DFT results

HfSnSe2Te2, sheet, on the lattice of HfTiSe2Te2; r²SCAN; mean nearest-neighbour (NN) spacing 2.712 Å; out-of-plane distance between the outermost atoms 3.522 Å; average nearest-neighbor distance at the 6-coordinate Sn site 2.823 Å